Computed values

Within r2SCAN, a (001) thin film of Y3AlSe2 (approximately 13 Å thick, indexed in the ordered unit cell, with La on the outermost Y sites) (remark: doubtful) is found to have a work function of 2.36 eV.

Within r2SCAN, sulfur-site platinum (site 2 of 3) in Cu2C3S3 (P-1) (1-in-12 replacement) is found to have a substitution energy of 2.19 eV.

MnPd3Al4(110) surface (P4/mmm) (slab thickness = 6.3 Å) was studied in HSE06, where its density of states within about 0.2 eV of the Fermi level equals 0.342 states/eV per atom, its spin polarisation near the Fermi level equals -1.75 % and its largest spin moment on one atom equals 3.919 μB.

A neutral Hf-on-Cu antisite (11-fold site) in SrHfCu4Al2 (P-6m2) (32-atom cell) was studied in r2SCAN+D3(BJ)-ATM, where its density of states within about 0.4 eV of the Fermi level equals 0.508 states/eV per atom.

In experiments on Ag (Fm-3m), the work function is 4.3 eV (approximate). The (311) surface of metallic silver (Ag) (Fm-3m) (slab thickness = 4.9 Å) was studied in HSE06 (remark: doubtful), where its work function equals 4.10 eV.

Within r2SCAN+SOC, RbNbCl6 (R-3m) (remark: doubtful: it includes the strain energy of another functional's geometry) is found to have an energy of formation of -1.74 eV per atom.

BaPdP(100) surface (I41md) (slab thickness = 6.6 Å) was studied in WC, where its density of states within about 0.2 eV of the Fermi level equals 0.798 states/eV per atom.

Within PBEsol, CoSn4(110) surface (I41/acd) (slab thickness = 4.3 Å) is found to have a work function of 4.41 eV.